Calculated properties

BaCuSi (P63/mmc, No. 194) by vdW-DF3-opt2 => volume 24.7 Å³/atom
Ni4InAl3 (P4/mmm) by r²SCAN => resistivity from phonons at 300 K (in the basal plane) 6.708 μΩ cm, resistivity from phonons at 300 K (along c) 9.551 μΩ cm, electron-phonon coupling constant λ 0.316, electrons' mean free path at 300 K 16.07 nm
AlAu2Zr (Fm-3m, No. 225) by N12 => formation energy -0.50 eV/atom
GeMg2O6Si (R3, No. 146) by DFT-LDA => mean electron effective mass 0.42 m_e
Y2Ga2AlSb5 (R3m) by vdW-DF (remark: doubtful: it includes the strain energy of another functional's geometry) => formation energy -0.33 eV/atom
GaInPSb (Pmm2, No. 25) by r²SCAN => lattice constant a 4.206 Å, lattice constant b 4.266 Å, lattice constant c 6.057 Å, density 5.153 g/cm³, mean distance to the nearest neighbour 2.530 Å, shortest distance from Ga to its first shell of neighbours 2.456 Å
HKNaP (P3m1, No. 156) by r²SCAN => volume 23.0 Å³/atom
K3S4Ta (I-43m, No. 217) by HSE => formation energy -1.36 eV/atom
FeNdSi3 (I4mm, No. 107) by GGA-PBEsol => density 6.000 g/cm³, mean distance to the nearest neighbour 2.366 Å, lattice constant a 4.038 Å, lattice constant c 9.651 Å, mean distance from the Fe site to its 5 nearest neighbours 2.233 Å
NbPt2 (Immm, No. 71) by optB88-vdW (remark: without LO-TO splitting) => highest zone-center phonon frequency 187 cm-1
AgAl4 (I4/mmm, No. 139) by vdW-DF-cx (remark: doubtful) => density of states within about 0.2 eV of the Fermi level 0.333 states/eV per atom
AlNi4Sc (Cmmm, No. 65) by HSE => theoretical band gap 0.00 eV
HfRu2Sb (P4/mmm, No. 123) by r²SCAN => volume 16.6 Å³/atom
AgBaCuSi (R3m, No. 160) by GGA-PBEsol => bulk modulus 57 GPa
SnGe2N4 (Imma) by GGA-PBEsol => bulk modulus 206 GPa
As2Ga2In5Sb5 (R3m, No. 160), at 3 GPa by HISS+SOC (remark: doubtful: the gap is so narrow that the bands may be crossed or inverted) => theoretical smallest direct gap 0.080 eV
Al2As2Ga2PSb (P2, No. 3) by HSE => density 4.336 g/cm³, mean distance to the nearest neighbour 2.451 Å, lattice constant a 5.746 Å, lattice constant b 5.747 Å, lattice constant c 5.752 Å, β of the conventional cell 90.03 °
Pb2S3SeSn2 (Pm, No. 6) by WC (remark: doubtful: it includes the strain energy of another functional's geometry) => formation energy -0.50 eV/atom
PdPtS8Sn2 (P-1, No. 2), +1.2% biaxial strain in the (100) plane by PET-MAD-S 1.6+D3(BJ) (machine-learned potential) => lowest optical phonon at the zone centre (negative if imaginary) 80.61 cm⁻¹
GeMgS4Zn (I-4, No. 82), +2.4% uniaxial strain along [110], other dimensions held by r²SCAN (remark: without LO-TO splitting) => highest zone-center phonon frequency 380 cm-1
Ga5ZnZr2 (Cmmm, No. 65) by HSE (remark: without LO-TO splitting) => highest zone-center phonon frequency 252 cm-1
AuCuPbSe4Zn (I-4, No. 82) by r²SCAN => density 6.960 g/cm³, mean distance to the nearest neighbour 2.474 Å, lattice constant a 5.900 Å, lattice constant c 11.64 Å, mean distance from the Pb site to its 4 nearest neighbours 2.754 Å
Ti2WZr (P4/mmm, No. 123) by GGA-PBEsol (remark: doubtful) => resistivity from phonons at 300 K (in the basal plane) 57.41 μΩ cm, resistivity from phonons at 300 K (along c) 97.94 μΩ cm, electron-phonon coupling constant λ 1.734, electrons' mean free path at 300 K 1.022 nm
AuCaSbSr (F-43m, No. 216) by HSE => formation energy -0.95 eV/atom